Calculated properties

When Ca2Zn (I4/mmm) is calculated with r2SCAN, the calcium electric field gradient (Vzz) is 0.24 ×10²¹ V/m², the asymmetry parameter η of the Ca EFG tensor is 0.00, the modulus of the calcium nuclear quadrupole coupling e²Qq/h is 0.235 MHz, the position of the highest-frequency peak in the calcium NQR spectrum is 0.050 MHz, the zinc electric field gradient (Vzz) is -0.25 ×10²¹ V/m² and the asymmetry parameter η of the Zn EFG tensor is 0.00.